Simulation summary

tetragonal ordered Mg0.25Cd0.5Zn0.25Te (I-4), biaxial ε∥ = +1%, (001) plane; DFT (PBE); εzz (z normal to the (001) plane) -1.234 %
Cs2SnBrI5 (I4mm), -1.2% biaxial strain in the (001) plane; DFT (PBEsol); εzz (z normal to the (001) plane) 1.222 %
tetragonal ZrCd2 (I4/mmm), biaxial ε∥ = -1.5%, (001) plane; DFT (PBEsol); εzz (z normal to the (001) plane) 1.949 %
tetragonal CeLaCo2Si2 (P4mm), biaxial ε∥ = +1%, (001) plane; DFT (PBEsol); εzz (z normal to the (001) plane) -1.144 %